Formula, Symmetry, System, Theory, Remark, "Near-Fermi-level density of states (DOS, window half-width ≈ 0.2 eV) [states/eV per atom]"
N4Ti4V, "I4/m, no. 87", -, r²SCAN+D3(BJ), -, 0.420
Pt8Sn, I4/mmm, "(100) surface, 8.4 Å film", optB88-vdW, doubtful, 1.208
NiPtScSn, "F-43m, no. 216", "(110) surface plane, 4.5-Å-thick slab", hybrid DFT (HSE06), -, 0.511
Y3GaSe2, Immm, "(010) surface, 11.5 Å film", r²SCAN+rVV10, -, 0.277
S2V3, "I4/mmm, no. 139", "nanosheet, 3-layer", DFT (LDA), -, 0.647
MoV2, "I4/mmm, no. 139", "(110) surface plane, 6.4-Å-thick slab", r²SCAN+SOC, -, 1.222
BCaSi, "P-6m2, no. 187", "(11-20) surface plane, 10.6-Å-thick slab", HISS, -, 0.278
Cr4NiV5, "P4/mmm, no. 123", -, DFT (r2SCAN), -, 0.985
BaPdSr2, "Cmcm, no. 63", "(001) surface plane, 5.2-Å-thick slab", WC, -, 0.955
LaYBC2, I4mm, "(100) surface, 7.5 Å film", r²SCAN+SOC, -, 0.430
Bi2SY3, "P-3m1, no. 164", "(11-20) surface plane, 8.4-Å-thick slab", HSEsol, -, 0.303
Hf3In3Zr, "P63/m, no. 176", "(0001) surface plane, 5.0-Å-thick slab", DFT-PBEsol, -, 0.985